First-principles data

ScSn2TaO6 (Amm2) / PBEsol / lowest optical-branch frequency at the BZ center (negative for an imaginary mode): 63.06 cm⁻¹ / ε_∞ (isotropic average): 6.164 / mean κ_lat (T = 300 K): 2.014 W/m·K / κ_l,avg (300 K, no isotope scattering): 2.023 W/m·K / zero-frequency electronic refractive index (directional average): 2.483
ordered MgScMo0.5W0.5O4 (C2/m), at 10 GPa / PET-OMat-S (machine-learned potential) (remark: not the ground state; doubtful: it relaxed to a cell whose proportions differ from the given one's by over 8%) / lowest optical-branch frequency at the BZ center (negative for an imaginary mode): 113.7 cm⁻¹
Mn2CoZn (P4mm), -0.75% biaxial strain in the (100) plane / PBEsol (remark: doubtful) / lowest optical-branch frequency at the BZ center (negative for an imaginary mode): 166.4 cm⁻¹
CsVCl6 (R-3) / r²SCAN / lowest optical-branch frequency at the BZ center (negative for an imaginary mode): 47.98 cm⁻¹
CsPtH2 (Cmcm) / PET-MAD-S 1.6 (machine-learned potential) / lowest optical-branch frequency at the BZ center (negative for an imaginary mode): 25.63 cm⁻¹
Rh2PtIn (P4/mmm) / PBEsol / lowest optical-branch frequency at the BZ center (negative for an imaginary mode): 116.0 cm⁻¹ / basal-plane ρ_e-ph at 300 K: 11.94 μΩ·cm / phonon-limited resistivity along the c axis at 300 K: 9.591 μΩ·cm / λ: 0.290 / electronic MFP λ_e (T = 300 K): 8.541 nm
Li2AlBSe4 (I-4) / r2SCAN+D4 / lowest optical-branch frequency at the BZ center (negative for an imaginary mode): 84.52 cm⁻¹ / ε_∞ (isotropic average): 5.128 / zero-frequency electronic refractive index (directional average): 2.265 / optical anisotropy Δn (n_e − n_o): 0.048
RaAg2Cl6 (Immm) / HSE06 (remark: doubtful: it relaxed to a cell whose proportions differ from the given one's by over 8%) / lowest optical-branch frequency at the BZ center (negative for an imaginary mode): 21.57 cm⁻¹
InGa2P2As (Imm2) / PBEsol / lowest optical-branch frequency at the BZ center (negative for an imaginary mode): 64.07 cm⁻¹ / mean κ_lat (T = 300 K): 24.06 W/m·K / κ_l,avg (300 K, no isotope scattering): 24.38 W/m·K
wurtzite GaN (P63mc), +3% biaxial strain in the (10-10) plane / GAM / lowest optical-branch frequency at the BZ center (negative for an imaginary mode): 134.6 cm⁻¹
VIr2Zn (P4/mmm), at 4 GPa / PET-MAD-S 1.6 (machine-learned potential) / lowest optical-branch frequency at the BZ center (negative for an imaginary mode): 91.88 cm⁻¹
Mg2Zn3Se3Te2 (R3m) / MACE-MPA-0+D3(BJ) (machine-learned potential) / lowest optical-branch frequency at the BZ center (negative for an imaginary mode): 22.60 cm⁻¹
Lu2OSeF2 (R-3m), +2% biaxial strain in the (11-20) plane / PBEsol / lowest optical-branch frequency at the BZ center (negative for an imaginary mode): 47.28 cm⁻¹ / ε_∞ (isotropic average): 5.108 / zero-frequency electronic refractive index (directional average): 2.260
TiNb4 (R-3m) / PBEsol / lowest optical-branch frequency at the BZ center (negative for an imaginary mode): 130.8 cm⁻¹
Li2TlI3 (P-4m2) / LDA / lowest optical-branch frequency at the BZ center (negative for an imaginary mode): 19.51 cm⁻¹
TaNbSiC3 (P3m1), on the lattice of TaCrSiC3 / PBEsol / lowest optical-branch frequency at the BZ center (negative for an imaginary mode): 49.13 cm⁻¹
CaCuGa2Ge (I4mm) / PBEsol / lowest optical-branch frequency at the BZ center (negative for an imaginary mode): 89.11 cm⁻¹ / basal-plane ρ_e-ph at 300 K: 8.221 μΩ·cm / phonon-limited resistivity along the c axis at 300 K: 36.74 μΩ·cm / λ: 0.270 / electronic MFP λ_e (T = 300 K): 16.85 nm
YMoN3 (Pmc21) / PBEsol / lowest optical-branch frequency at the BZ center (negative for an imaginary mode): 99.13 cm⁻¹ / ε_∞ (isotropic average): 10.37 / zero-frequency electronic refractive index (directional average): 3.220
zincblende AlSb, -2% uniaxial strain along [111] / PBEsol / lowest optical-branch frequency at the BZ center (negative for an imaginary mode): 314.4 cm⁻¹ / mean κ_lat (T = 300 K): 39.81 W/m·K / κ_L perpendicular to c at 300 K: 40.24 W/m·K / lattice thermal conductivity parallel to c (300 K): 38.96 W/m·K / κ_l,avg (300 K, no isotope scattering): 40.61 W/m·K; vs experiment: AlSb (F-43m): thermal conductivity 60 W/(m K) (298 K, undoped); unstrained AlSb (F-43m): thermal conductivity 0.57 W/(cm K) (300 K, lattice part), thermal conductivity 0.56 W/(cm K)
LaZn2Ga3 (P6/mmm) / PBEsol / lowest optical-branch frequency at the BZ center (negative for an imaginary mode): 47.52 cm⁻¹ / basal-plane ρ_e-ph at 300 K: 18.19 μΩ·cm / phonon-limited resistivity along the c axis at 300 K: 19.17 μΩ·cm / λ: 0.658 / electronic MFP λ_e (T = 300 K): 7.050 nm
TeBr3 (Cm), at 1 GPa / r2SCAN+D3(BJ) / lowest optical-branch frequency at the BZ center (negative for an imaginary mode): 36.49 cm⁻¹
ScHfZnCd (P4mm) / PBEsol / lowest optical-branch frequency at the BZ center (negative for an imaginary mode): 102.7 cm⁻¹ / basal-plane ρ_e-ph at 300 K: 49.86 μΩ·cm / phonon-limited resistivity along the c axis at 300 K: 45.05 μΩ·cm / λ: 0.346 / electronic MFP λ_e (T = 300 K): 4.208 nm
chalcostibite CuSbS2 (Pnma), -1.6% biaxial strain in the (001) plane / HSE06 / lowest optical-branch frequency at the BZ center (negative for an imaginary mode): 33.28 cm⁻¹
AcInSe2 (P21/m), on the lattice of AcInTe2 / r²SCAN / lowest optical-branch frequency at the BZ center (negative for an imaginary mode): 25.88 cm⁻¹ / ε_∞ (isotropic average): 8.234 / zero-frequency electronic refractive index (directional average): 2.869
LiAuC2 (P-6m2) / PBEsol / lowest optical-branch frequency at the BZ center (negative for an imaginary mode): 132.9 cm⁻¹ / ε_∞ (isotropic average): 6.088 / zero-frequency electronic refractive index (directional average): 2.467
Hf2Sn3S10 (P-3m1), +5.4% shear strain between [11-20] and [0001] / MACE-MPA-0+D3(BJ) (machine-learned potential) / lowest optical-branch frequency at the BZ center (negative for an imaginary mode): 10.18 cm⁻¹
ordered Ga0.75Al0.25P0.25As0.75 (Pmm2) / r2SCAN+D4 / lowest optical-branch frequency at the BZ center (negative for an imaginary mode): 76.77 cm⁻¹ / ε_∞ (isotropic average): 9.996 / zero-frequency electronic refractive index (directional average): 3.162
ordered Hf0.5Zr0.5SnSe4 (I-4m2) / MACE-MPA-0 (machine-learned potential) / lowest optical-branch frequency at the BZ center (negative for an imaginary mode): -40.11 cm⁻¹
Sr2SCl2 (P-3m1) / PET-OMat-S+D3(BJ) (machine-learned potential) / lowest optical-branch frequency at the BZ center (negative for an imaginary mode): 76.71 cm⁻¹
VPd2Zn (P4/mmm) / PBEsol / lowest optical-branch frequency at the BZ center (negative for an imaginary mode): 110.0 cm⁻¹
In2AlN2As (P3m1) / r²SCAN / lowest optical-branch frequency at the BZ center (negative for an imaginary mode): 26.01 cm⁻¹
Ti2CoAl3 (R-3m), at 8 GPa / PBEsol / lowest optical-branch frequency at the BZ center (negative for an imaginary mode): 114.7 cm⁻¹